Ir (Fm3̄m, No. 225), foreign W atom on the (111) crystal face, W dopant occupying a surface Ir lattice site in the middle of the terrace, one dopant per 8.1 Å step length, non-reconstructed (332) vicinal slab, 12.5 Å terraces, close-packed B-step with a triangular microfacet by DFT-PBEsol => magnetic moment on the W atom 0.0 Bohr magnetons